formula & space group & method & remark & enthalpy of formation [eV per atom] & lab value \\
\hline
orthorhombic Li4Cl3Br & Cmmm, #65 & vdW-DF2 & - & -2.28 & - \\
filled skutterudite LaOs4P12 & - & PBEsol & - & -0.70 & - \\
orthorhombic HfZr2SiO8 & Pmm2, #25 & SevenNet-0 (machine-learned potential) & - & -2.94 & - \\
rhombohedral AgNO3 (silver(I) nitrate) & R-3c, #167 & PBE+D3(BJ) & doubtful: it includes the strain energy of another functional's geometry & -0.27 & AgNO3 (Pbca): formation enthalpy -124.4 kJ/mol (298 K) \\